First-principles data

BEEF-vdW, on RPBE's structures run on Al₃Pd₂Ho (P6/mmm), (0001) face, slab: large finished: ΔE_CO* (BEEF-vdW) = -1.13 eV
BEEF-vdW, on RPBE's structures run on PdV₂C (P6₃/mmc), (0001) face finished: ΔE_CO* (BEEF-vdW) = -2.36 eV
BEEF-vdW, on RPBE's structures run on HfZr7 (P-6m2), (0001) surface, slab: large finished: ΔE_CO* (BEEF-vdW) = -2.69 eV
BEEF-vdW, on RPBE's structures run on Ta₂GeB (P6₃/mmc), (0001) face finished: ΔE_CO* (BEEF-vdW) = -2.49 eV
BEEF-vdW, on RPBE's structures run on GaTa₃C (Cmcm), (1 3 0) face finished: ΔE_CO* (BEEF-vdW) = -1.95 eV
BEEF-vdW, on RPBE's structures run on L12 Pt₃Y, (1 1 1) face finished: ΔE_CO* (BEEF-vdW) = -1.62 eV
BEEF-vdW, on RPBE's structures run on IrTaSi (Pnma), (2 1 0) face finished: ΔE_CO* (BEEF-vdW) = -1.71 eV